Computed values

According to BEEF-vdW on rev-vdW-DF2 geometries, an ordered monolayer of the amine C10H6F17N (R-NH2 → RNH2*, R = 1H,1H,2H,2H-perfluorodecyl) on bare rutile TiO2(110) (2.09 molecules per nm², 2 per cell) (remark: this kind of calculation missed its lab check; sensitive to the slab's thickness; such changes were mostly too negative) has a WF shift vs. uncoated substrate (flat-band vacuum-level step) of -0.71 eV.